Simulation summary

| compound | system | method | remark | passivation reaction energy (negative if exothermic) exchanging atoms with black P and Si (Fermi level at mid-gap of Si0.75Ge0.25) [eV] |
|---|---|---|---|---|
| Si dangling bond (backed by two O and one Si) with P in place of the Si near the interface of SiO2 on Si0.75Ge0.25(110) strained to Si | distance from interface 1 into the amorphous SiO2: 1.4 Å | DFT-r2SCAN | one site in one model; not checked against measurements | 0.64 |